{"compound": "polar orthorhombic (Pca21) ZrO2 with Sc on 6.25% of the cation sites and W on 3.12% of the cation sites", "system": "unstressed, a single quasi-random Zr29Sc2WO64 supercell, uniform P reversal in which polar and spacer layers trade places", "method": "PBEsol", "remark": "not checked against measurements", "energy difference between the reversed and initial states at fixed dopant positions [meV per formula unit]": 1.3, "½ΔP on switching, c-axis component [μC/cm²]": 53.8}